DFT results

* Cu2InAlS4 (I-42m), -4.5% uniaxial strain along [001]: DFT (r2SCAN) (remark: without LO-TO splitting) ω_max(Γ) 449 1/cm
* VTiSiC₃ (P3m1), at 1.5 GPa: DFT (LDA) average DOS within approximately ±0.2 eV of the Fermi level 0.439 states/eV per atom